Simulation summary

When Sr2LaCu2GaO7 [Ima2, orthorhombic] is calculated with DFT (r2SCAN), the field gradient Vzz (Sr) is -3.28 ×10²¹ V/m², the field gradient's asymmetry (Sr) is 0.77, the quadrupole coupling size (Sr) is 24.2 MHz, the highest NQR line (Sr) is 3.83 MHz, the field gradient Vzz (La) is -12.1 ×10²¹ V/m² and the field gradient's asymmetry (La) is 0.16. We ran r²SCAN+U on EuMn7O12 [Im-3, cubic] and found that its field gradient Vzz (O) is -7.30 ×10²¹ V/m², its field gradient's asymmetry (O) is 0.53, its quadrupole coupling size (O) is 4.52 MHz and its highest NQR line (O) is 1.29 MHz. When Hf2Co5AlB2 [P4/mbm, tetragonal] is calculated with DFT (r2SCAN), the field gradient Vzz (Hf) is -10.4 ×10²¹ V/m², the field gradient's asymmetry (Hf) is 0.07, the quadrupole coupling size (Hf) is 847 MHz, the highest NQR line (Hf) is 181 MHz, the field gradient Vzz (Al) is 0.89 ×10²¹ V/m² and the field gradient's asymmetry (Al) is 0.00. When FeSnWO6 [C2/c, monoclinic] is calculated with r²SCAN+U, the field gradient Vzz (Fe) is 14.4 ×10²¹ V/m², the field gradient's asymmetry (Fe) is 0.25, the field gradient Vzz (Sn) is 1.30 ×10²¹ V/m², the field gradient's asymmetry (Sn) is 0.50, the field gradient Vzz (W) is 11.8 ×10²¹ V/m² and the field gradient's asymmetry (W) is 0.56. We ran DFT (r2SCAN) on CrNiRuRh [Pmmm, orthorhombic] and found that its field gradient Vzz (Cr) is -1.56 ×10²¹ V/m², its field gradient's asymmetry (Cr) is 0.30, its quadrupole coupling size (Cr) is 5.65 MHz, its highest NQR line (Cr) is 2.86 MHz, its field gradient Vzz (Ni) is -2.06 ×10²¹ V/m² and its field gradient's asymmetry (Ni) is 0.04. We ran DFT (r2SCAN) on YScSe2 [R-3m, rhombohedral] and found that its field gradient Vzz (Y) is -0.24 ×10²¹ V/m², its field gradient's asymmetry (Y) is 0.00, its field gradient Vzz (Sc) is 0.01 ×10²¹ V/m² and its field gradient Vzz (Se) is -0.01 ×10²¹ V/m². When Pd8InGa2 [C2/m, monoclinic] is calculated with DFT (r2SCAN), the field gradient Vzz (In) is -7.78 ×10²¹ V/m², the field gradient's asymmetry (In) is 0.21, the quadrupole coupling size (In) is 145 MHz, the highest NQR line (In) is 24.1 MHz, the field gradient Vzz (Ga) is 3.89 ×10²¹ V/m² and the field gradient's asymmetry (Ga) is 0.73. When Cs2TlIrBr6 [Fm-3m, cubic] is calculated with r²SCAN+rVV10, the field gradient Vzz (Cs) is 0.00 ×10²¹ V/m², the field gradient Vzz (Tl) is 0.00 ×10²¹ V/m², the field gradient Vzz (Ir) is 0.00 ×10²¹ V/m², the field gradient Vzz (Br) is 41.7 ×10²¹ V/m², the field gradient's asymmetry (Br) is 0.00 and the quadrupole coupling size (Br) is 311 MHz.